Calculations on a (0001)-oriented surface of rhombohedral In2P3S6Zr6 in R-3 with DFT (r2SCAN) yield a work function Φ of 3.89 eV. Calculations on the (100) surface of LiCu3 in Pmmn with DFT (r2SCAN) yield a work function Φ of 4.07 eV. Calculations on a (001)-oriented surface of monoclinic Al3CuLa in P21/m with DFT (r2SCAN) yield a work function Φ of 2.63 eV. With DFT (PBEsol), we obtain for a (21-30)-oriented surface of hexagonal BGa3Mo2Zr3 in P63/mcm a work function Φ of 4.41 eV. With DFT (r2SCAN), we obtain for a (113)-oriented surface of tetragonal Ni6PdSi in P4/mmm a work function Φ of 4.79 eV. With DFT (r2SCAN), we obtain for a (310)-oriented surface of orthorhombic Au2Ca5Tl4 in Pbam a work function Φ of 3.32 eV. With DFT (r2SCAN), we obtain for the (001) surface of Zr2GaBi2Sb in P-4m2 a work function Φ of 4.55 eV. With DFT (r2SCAN), we obtain for the (011) surface of VO2(M1) in P21/c a work function Φ of 5.76 eV. In experiments on VO2 (P21/c), the work function is 4.81 eV.